DFT results

amorphous In-Ga mixed oxide with a molar In-to-Ga ratio of 1:5, Ga atom (bonded to 5 O; 3.47 Å from the defect) at an O vacancy holding one H (charge -1; as H on metal; the missing O was bonded to 1 In and 2 Ga; nearest metals Ga at 1.3 Å, Ga at 2.0 Å, In at 2.2 Å, Ga at 3.5 Å and Ga at 3.6 Å) by r2SCAN (remark: such values missed their lab check; a learned potential made the glass; metals trap two of the electrons, and in HSE06 such forms are almost never as stable as charge +1) → quadrupole coupling C_Q of ⁷¹Ga 10.9 MHz, field-gradient asymmetry η 0.79
amorphous Ga2O3, Ga atom (bonded to 4 O; 3.27 Å from the defect) at an O vacancy holding two H (charge +2; as one H on metal and a hydroxyl; the missing O was bonded to 3 Ga; nearest metals Ga at 1.8 Å, Ga at 1.9 Å, Ga at 2.3 Å, Ga at 3.0 Å and Ga at 3.7 Å) by r2SCAN (remark: such values missed their lab check; a learned potential made the glass) → quadrupole coupling C_Q of ⁷¹Ga 12.0 MHz, field-gradient asymmetry η 0.11
amorphous Ga-Zn mixed oxide with a molar Ga-to-Zn ratio of 2:1, Ga atom (bonded to 4 O; to 5 O without the defect; 1.76 Å from the defect) at an O vacancy (charge 0; the missing O was bonded to 2 Ga and 1 Zn; nearest metals Ga at 1.4 Å, Zn at 1.7 Å, Ga at 1.8 Å, Zn at 3.3 Å and Ga at 3.5 Å) by r2SCAN (remark: such values missed their lab check; a learned potential made the glass) → quadrupole coupling C_Q of ⁷¹Ga -8.8 MHz, field-gradient asymmetry η 0.84
underdense amorphous InGaZnO4 of density 5.24 g/cm³, Ga atom (with a share of the trapped electrons; neighbours O at 1.87, 1.89 and 1.92 Å; nearest metal Zn at 2.35 Å; 3.46 Å from the defect) at interstitial H (charge -1; as a hydroxyl; nearest metals Zn at 2.6 Å, In at 2.7 Å, Ga at 3.4 Å, Ga at 3.5 Å and Zn at 3.6 Å) by LAK on r2SCAN geometries (remark: such values missed their lab check; a learned potential made the glass; metals trap two of the electrons, and in HSE06 such forms are almost never as stable as charge +1; includes a lasting rearrangement of the glass; the sign means little, as η is near 1) → quadrupole coupling C_Q of ⁷¹Ga -25.7 MHz, field-gradient asymmetry η 0.94
amorphous Ga-Zn mixed oxide with a molar Ga-to-Zn ratio of 5:1, Ga atom (bonded to 5 O at 1.87 to 2.18 Å), no defects, quench #4 by r2SCAN (remark: such values missed their lab check; a learned potential made the glass) → quadrupole coupling C_Q of ⁷¹Ga 22.0 MHz, field-gradient asymmetry η 0.44
amorphous In-Ga mixed oxide with a molar In-to-Ga ratio of 1:2, Ga atom (bonded to 4 O at 1.83 to 1.88 Å), no defects, quench #7 by HSE06 on r2SCAN geometries (remark: such values missed their lab check; a learned potential made the glass) → quadrupole coupling C_Q of ⁷¹Ga 23.9 MHz
amorphous In-Ga-Zn oxide (In:Ga:Zn = 1:4:1), Ga atom (bonded to 6 O; 2.66 Å from the defect) at interstitial H (charge -1; as a hydroxyl; nearest metals Ga at 2.3 Å, Ga at 2.5 Å, Ga at 2.5 Å, Ga at 2.6 Å and Ga at 2.7 Å) by r2SCAN (remark: such values missed their lab check; a learned potential made the glass; it may ionize in a larger cell; metals trap two of the electrons, and in HSE06 such forms are almost never as stable as charge +1) → quadrupole coupling C_Q of ⁷¹Ga 14.1 MHz, field-gradient asymmetry η 0.85
a-InGaZnO (In:Ga:Zn = 2:3:1), Ga atom (bonded to 4 O at 1.84 to 1.94 Å), no defects, quench #5 by r2SCAN (remark: such values missed their lab check; a learned potential made the glass) → quadrupole coupling C_Q of ⁷¹Ga 22.1 MHz, field-gradient asymmetry η 0.79
amorphous Ga-Zn oxide (Ga:Zn = 1:5), Ga atom (bonded to 4 O; 3.93 Å from the defect) at an O vacancy holding one H (charge -1; as H on metal; the missing O was bonded to 4 Zn; nearest metals Zn at 1.6 Å, Zn at 1.7 Å, Zn at 1.7 Å, Zn at 2.2 Å and Zn at 3.5 Å) by r2SCAN (remark: such values missed their lab check; a learned potential made the glass; metals trap two of the electrons, and in HSE06 such forms are almost never as stable as charge +1) → quadrupole coupling C_Q of ⁷¹Ga 24.7 MHz, field-gradient asymmetry η 0.49
amorphous Ga-Zn mixed oxide with a molar Ga-to-Zn ratio of 1:1, Ga atom (bonded to 4 O; 3.85 Å from the defect) at interstitial H (charge -1; as H on metal; nearest metals Zn at 1.6 Å, Zn at 1.8 Å, Ga at 3.1 Å, Ga at 3.1 Å and Zn at 3.3 Å) by LAK on r2SCAN geometries (remark: such values missed their lab check; a learned potential made the glass; usually not the lowest form at this charge; the sign means little, as η is near 1) → quadrupole coupling C_Q of ⁷¹Ga -7.2 MHz
amorphous In-Ga-Zn oxide (In:Ga:Zn = 4:1:1), Ga atom (bonded to 4 O; 3.99 Å from the defect) at an O vacancy holding one H (charge +1; as H on metal; the missing O was bonded to 4 In; nearest metals In at 2.1 Å, In at 2.3 Å, In at 2.5 Å, In at 2.6 Å and Ga at 3.3 Å) by HSE06 on r2SCAN geometries (remark: such values missed their lab check; a learned potential made the glass; the sign means little, as η is near 1) → quadrupole coupling C_Q of ⁷¹Ga -7.6 MHz
a-InGaZnO (In:Ga:Zn = 1:1:2), Ga atom (bonded to 4 O; 3.07 Å from the defect) at an O vacancy with one H 2.1 Å away (charge -1; as H on metal; the missing O was bonded to 2 Ga and 1 Zn; the metals nearest to the vacant site are Ga at 1.4 Å, Ga at 1.4 Å, Zn at 2.1 Å, In at 3.1 Å and Zn at 3.1 Å) by LAK on r2SCAN geometries (remark: such values missed their lab check; a learned potential made the glass; metals trap two of the electrons, and in HSE06 such forms are almost never as stable as charge +1; the sign means little, as η is near 1) → quadrupole coupling C_Q of ⁷¹Ga -12.7 MHz